First-principles data

rock-salt SrO in Fm-3m (+1.2% shear strain between [001] and [110]) was studied in WC, where its strain energy equals 0.412 meV/atom and its shearing stress (τ) equals 0.658 GPa.
Within PBEsol, GaAl3N4 in P3m1 (-0.75% uniaxial strain along [0001]) is found to have a strain energy of 0.672 meV/atom and a uniaxial normal stress (compression negative) of -2.434 GPa.
KCuO in I4/mmm (+3% isotropic strain within the (001) plane) was studied in r2SCAN+D3(BJ), where its strain energy equals 8.589 meV/atom and its average in-plane normal stress (+ tensile, − compressive) equals 2.248 GPa.
rhombohedral potassium niobate (+1% [1-100] uniaxial strain) was studied in PBEsol (remark: doubtful: the cells may differ in a second way, such as a distortion that only some of them made, so their differences needn't come from the stated change), where its strain energy equals 0.236 meV/atom and its uniaxial normal stress (compression negative) equals 0.784 GPa.
Within rigid-ion Morse (force field), Mg2ZnO3 in P4/nmm (+1.5% [100] uniaxial strain) is found to have a strain energy of 1.684 meV/atom and a uniaxial normal stress (compression negative) of 3.798 GPa.
RbCrF6 in R-3 (-2.4% isotropic strain within the (0001) plane) was studied in MACE-MPA-0 (machine-learned potential) (remark: doubtful), where its strain energy equals 3.546 meV/atom and its average in-plane normal stress (+ tensile, − compressive) equals -1.271 GPa.
InGaS3 in Cmc21 (+1.5% equibiaxial strain in (010), other strain components zero) was studied in PET-OMat-S+D3(BJ) (machine-learned potential), where its strain energy equals 4.311 meV/atom and its average in-plane normal stress (+ tensile, − compressive) equals 1.997 GPa.
Within PBEsol, Sr2PtH4 in I4/mmm (+1% biaxial strain in the (001) plane) is found to have a strain energy of 0.740 meV/atom and an average in-plane normal stress (+ tensile, − compressive) of 0.965 GPa.
AuAlS2 in R-3m (+2% biaxial strain in the (0001) plane, other dimensions held) was studied in PET-MAD-S 1.6 (machine-learned potential), where its strain energy equals 7.219 meV/atom and its average in-plane normal stress (+ tensile, − compressive) equals 2.850 GPa.
Within PBEsol, AgCuTl2S4 in I-42m (+3.6% equibiaxial strain in (001), other strain components zero) is found to have a strain energy of 22.88 meV/atom and an average in-plane normal stress (+ tensile, − compressive) of 4.020 GPa.
Within PET-OMAD-S+D3(BJ) (machine-learned potential), wurtzite boron phosphide (+1.5% equibiaxial strain in (10-10), other strain components zero) is found to have a strain energy of 6.995 meV/atom and an average in-plane normal stress (+ tensile, − compressive) of 6.321 GPa.
1T-hafnium disulfide (uniaxial [11-20] strain of +1.5%, laterally clamped) was studied in PET-OMat-S+D3(BJ) (machine-learned potential), where its strain energy equals 2.073 meV/atom and its uniaxial normal stress (compression negative) equals 2.037 GPa.
Within MACE-MPA-0+D3(BJ) (machine-learned potential), Cs2Bi2O5 in P1 (-2.25% [100] uniaxial strain) is found to have a strain energy of 2.131 meV/atom and a uniaxial normal stress (compression negative) of -1.333 GPa.
cubic Na3Sb in Fm-3m (+1% uniaxial strain along [001], other dimensions held) was studied in r2SCAN, where its strain energy equals 0.121 meV/atom and its uniaxial normal stress (compression negative) equals 0.224 GPa.
CuCd2GaSe4 in I-4 (-3.6% biaxial strain in the (110) plane) was studied in r2SCAN, where its strain energy equals 19.41 meV/atom and its average in-plane normal stress (+ tensile, − compressive) equals -3.434 GPa.
scheelite lanthanum niobate (+1.6% isotropic strain within the (001) plane) was studied in WC, where its strain energy equals 5.457 meV/atom and its average in-plane normal stress (+ tensile, − compressive) equals 3.902 GPa.